DFT results

When a body-centered cubic elemental tantalum(311) slab (6.4 Å thick) is calculated with HSE12s (remark: doubtful: it includes the strain energy of another functional's geometry), the specific surface energy is 3.03 J/m^2. As measured, Ta (bcc, Im-3m) has a mean surface energy of 2.9 J/m² (best value, extrapolated to 0 K). We ran DFT-r2SCAN on a neutral Y vacancy in rock-salt YSe in Fm-3m (32-atom cell) and found that its near-Fermi-level density of states (DOS, window half-width ≈ 0.4 eV) is 0.465 states/eV per atom. We ran DFT-PBEsol on ScO2 in C2/m and found that its enthalpy of formation is -2.99 eV/atom. When the (001) face of MgHf2S4 (magnesium hafnium sulfide) in C2/m, monoclinic (11.0 Å thick) is calculated with DFT-PBEsol, the calculated electronic band gap is 0.00 eV. When Au substituting for Ag (site 2 of 2) in NaScAg2Cl6 in R3 (1 in 8) is calculated with CAM-B3LYP, the calculated width of the largest electronic gap close to EF is 7.255 eV and the calculated energy of the lowest unoccupied state relative to the highest occupied state is 7.255 eV. When YLu2Ni3In3 in Amm2 is calculated with DFT-PBEsol, the enthalpy of formation is -0.53 eV/atom. When the (100) face of VNbO4 (vanadium niobium oxide) in P-421m, tetragonal (7.0 Å thick) is calculated with DFT-PBEsol, the calculated electronic band gap is 0.00 eV. When BaScCuSe3 (barium scandium copper selenide) in Cmcm, orthorhombic is calculated with SOGGA11, the calculated width of the largest electronic gap close to EF is 0.684 eV and the calculated energy of the lowest unoccupied state relative to the highest occupied state is 0.684 eV. We ran DFT-PBEsol on BGaNa2O4 in I-4, tetragonal and found that its ε∞ (isotropic average) is 3.005, its zero-frequency electronic refractive index (directional average) is 1.733 and its optical anisotropy Δn (ne − no) is 0.010. When In3Ga6As8Te in R3m (far pair) is calculated with CHGNet 0.3.0+D3(BJ) (machine-learned potential), the energy change ΔE on forming the pair from isolated defects is 0.029 eV. When MgNbPt2 in P4/mmm is calculated with DFT-PBEsol, the near-Fermi-level density of states (DOS, window half-width ≈ 0.4 eV) is 0.417 states/eV per atom. When the (100) face of Ru3CoAl4 intermetallic in I4/mmm, tetragonal (6.2 Å thick) is calculated with r²SCAN+rVV10, the specific surface energy is 2.64 J/m^2.